First-principles data

## TiN(111), with a full layer of F in the places of the next N versus amorphous SiO2 with 4.1 OH per nm², initial uptake of tricarbonyl(trimethylenemethane)ruthenium after the inhibitor (dimethylamino)trimethylsilane (100 Pa; a layer with a one-molecule gap in each cell wherever it stays), p_precursor = 10 Pa
transition-state theory on r²SCAN+rVV10 (no better than guessing on published processes) results
remark: this method missed its lab check on sticking probabilities; first steps on ideal surfaces, not a film's selectivity; one patch of a glass that a learned potential made; the limits are for a further step that takes 1 s or no time; the reference surface relaxed to a lower form; the slab has a lower form; this approach missed its lab check on selectivity; uptake on F-covered TiN may be too high; uptake on SiO2 is rough
lower limit of log10 of the uptake rate on F-covered TiN over that on SiO2 (250 °C): -2.4
upper limit of log10 of the uptake rate on F-covered TiN over that on SiO2 (250 °C): -0.6